Calculated properties

dissociative electron attachment to gas-phase SiO(OH) yielding Si(OH)⁻ + O
functional: CCSD(T)//ωB97X-D3(BJ)
remark: not checked against measurements
0 K thermochemical limit for the reaction: 5.24 eV

the gas-phase dissociative ionization e⁻ + GaCl(NH3) → GaCl + NH3⁺ + 2 e⁻
functional: r2SCAN-D4//ωB97X-D3(BJ)
remark: not checked against measurements
0 K thermochemical limit for the reaction: 10.36 eV

the gas-phase dissociative electron attachment e⁻ + LuBr2 → LuBr⁻ + Br
functional: CCSD(T)//ωB97X-D3(BJ)
remark: not checked against measurements
0 K thermochemical limit for the reaction: 3.27 eV

neutral loss of NH2 on electron ionization of gaseous Bi(NH2)2 (products: Bi(NH2)⁺ + NH2 + 2 e⁻)
functional: ωB97M-V//ωB97X-D3(BJ)
remark: not checked against measurements
0 K thermochemical limit for the reaction: 9.30 eV

gas-phase ion-pair formation e⁻ + Mo(PhEt)(CO)3 → Mo(PhEt)(CO)2⁻ + CO⁺ + e⁻, PhEt: ethylbenzene
functional: ωB97M-V//ωB97X-D3(BJ)
remark: not checked against measurements
0 K thermochemical limit for the reaction: 15.28 eV

gas-phase ion-pair formation e⁻ + Mo(NtBu)Cl → Mo(NtBu)⁺ + Cl⁻ + e⁻
functional: PBE0-D3(BJ)//ωB97X-D3(BJ)
remark: not checked against measurements
0 K thermochemical limit for the reaction: 7.40 eV

electron-impact cracking of As(O)H gas to AsH⁺ + O + 2e⁻
functional: ωB97M-V//ωB97X-D3(BJ)
remark: not checked against measurements
0 K thermochemical limit for the reaction: 13.99 eV

Br⁻ + Y channel in DEA to gaseous YBr
functional: PBE0-D3(BJ)//ωB97X-D3(BJ)
remark: not checked against measurements; an atom's spin-orbit lowering may be too small
0 K thermochemical limit for the reaction: 1.19 eV